With RPBE, we obtain for a threefold-coordinated Si atom with one dangling bond and three Si neighbours, near the interface between HfO2 and Si(001) (0.7 Å into the Si from interface 2, the lower (001) face of Si against HfO2, total charge 0, reaction: Si-Cl + H2O → Si-OH + HCl) (remark: one path at one site in one model; an end point may not be fully relaxed; not checked against measurements) an energy of the initial state relative to the neutral passivated site alone and H2O in the gas of 1.14 eV.

With HSE06 ΔSCF on r2SCAN+rVV10 geometries, we obtain for an O atom (bonded to C and Si) of intact adsorbed SiPh(OMe)3 on amorphous Al2O3 with 7.2 OH per nm² (coverage 0.45 per nm²) (remark: not checked against measurements; one small patch, and a learned potential made the glass; the surface is metastable, as it has a lower form) a core-level O 1s binding-energy shift (relative to O bonded to C and Si in gaseous SiPh(OMe)3) of 0.17 eV.

Calculations on phosphorus replacing arsenic at the gallium core of the Lomer edge dislocation in gallium(III) arsenide (GaAs) in F-43m, cubic (Burgers vector 1/2⟨110⟩, line along ⟨110⟩, glide plane (001), core structure: 5/7 ring, one defect per 16.0 Å of line) with r²SCAN (remark: the crystal between the cell's cores is strongly sheared) yield a distance from P to its nearest atom (at the core, charge 0) of 2.31 Å, a Löwdin charge of P (at the core, charge 0) of -0.06 e, a distance of its best site from the core's centre (charge 0) of 5.8 Å and an excess Voronoi volume of its best site in the clean core (charge 0) of -7.2 %.

Calculations on AlCl2F adsorbed on Al-terminated Ni2Al3(10-11) with rev-vdW-DF2 (remark: this method missed its lab check on binding energies) yield a harmonic free energy of adsorption at 10 Pa (200 °C) of -1.27 eV, a harmonic free energy of adsorption at 10 Pa (300 °C) of -1.01 eV and a harmonic free energy of adsorption at 10 Pa (400 °C) of -0.76 eV.

With PBEsol ΔSCF on r2SCAN+rVV10 geometries, we obtain for a C atom (bonded to 3 H and C) of intact adsorbed EtCOOH on hydroxylated m-ZrO2(-111) at a bridging OH coverage of 4.5 nm⁻² (areal coverage of 0.75 per square nanometer) (remark: not checked against measurements; at best metastable, as a reacted form is lower; a bond of the surface opens) a core-level C 1s binding-energy shift (relative to C bonded to 3 H and C in gaseous EtCOOH) of -1.07 eV.

With transition-state theory with Eckart tunneling on r2SCAN-D4//ωB97X-D3(BJ), we obtain for the gas-phase ligand-exchange reaction HfI4 + GeH4 → HfHI3 + GeH3I (remark: not checked against measurements) a log10 of the rate constant in cm³ molecule⁻¹ s⁻¹ (100 °C, high-pressure limit) of -31.2, a log10 of the rate constant in cm³ molecule⁻¹ s⁻¹ (200 °C, high-pressure limit) of -27.4, a log10 of the rate constant in cm³ molecule⁻¹ s⁻¹ (300 °C, high-pressure limit) of -24.9 and a log10 of the rate constant in cm³ molecule⁻¹ s⁻¹ (400 °C, high-pressure limit) of -23.1.

Calculations on F-43m AlAs containing 3.4×10²⁰ cm⁻³ of C_Al defects (1.56% of Al sites) (periodic charge-neutral doping, pristine r2SCAN lattice constants, SOC not included) with r²SCAN (remark: not checked against measurements) yield a magnetic moment per dopant of 0.65 μB, a magnetic moment on C of 0.10 μB and a magnetic moment on C's neighbors of 0.12 μB.

Calculations on an O atom (bonded to 2 In and 2 Zn; 3.33 Å from the defect) at interstitial H (charge -1; as H on metal; nearest metals Zn at 1.6 Å, In at 1.9 Å, In at 2.3 Å, Zn at 3.0 Å and Zn at 3.5 Å) in a-InGaZnO (In:Ga:Zn = 3:1:1) with r²SCAN (remark: such values missed their lab check; a learned potential made the glass; usually not the lowest form at this charge; the sign means little, as η is near 1) yield a quadrupole coupling C_Q of ¹⁷O of 1.89 MHz and a field-gradient asymmetry η of 0.96.

With RPBE//r2SCAN+rVV10, we obtain for the reaction NMe2* + H* → HNMe2 (ligand's removal by adsorbed hydrogen; following HNMe2 → NMe2* + H*) on clean Ta(110) (periodic surface cell, 1.23 nm²) (remark: not checked against measurements) a reaction energy (to the separated products) of 1.28 eV, a reaction energy (to the adsorbed products, before desorption) of 0.72 eV and a desorption energy of the gaseous product of 0.56 eV.

Calculations on the band of the symmetric Sn-C stretch of CH3 bonded to Sn (one mode per cell) at the reacting site after the step O-SnMe3* + H2O → O-SnMe2(OH)* + CH4 (earlier: SnMe4 binds at O-H and loses Me as CH4) on OH-terminated amorphous InGaZnO4 (6.9 OH nm⁻²) (supercell cross-section 1.2 nm²) with rev-vdW-DF2 (remark: not checked against measurements; one small patch, and a learned potential made the glass; the product may have lower forms) yield an infrared intensity (per cell, field normal to the surface) of 4.6 km/mol.

With RPBE//rev-vdW-DF2, we obtain for the reaction Ru(cymene)(tmm)* → Ru(CH2C(CH)CH2)(cymene)* + H* on Ru(0001) precovered with 5.0 O per nm² (1.59 nm² cell, cymene: p-cymene, tmm: trimethylenemethane) (remark: the barrier may be too low, as DFT didn't follow the whole path; the reactant is unbound in this method, so this means little) an activation barrier from the adsorbed reactant of 0.65 eV.

With HSE06 ΔSCF, we obtain for an O atom (bonded to 3 Al at 1.74 to 1.99 Å; 2.0 Å from the defect's centre; 4.1 Å into the amorphous Al2O3 from the interface) at an O vacancy (charge +2; 2.6 Å into the amorphous Al2O3 from the interface) in a stack of a-Al2O3 on (-201)-oriented β-Ga2O3 (remark: atoms' shifts narrowly missed their lab check; one small model of the interface; the glass has partly ordered; includes a wider rearrangement of the stack) a core-level O 1s binding-energy shift (relative to the same atom without the defect) of 1.52 eV.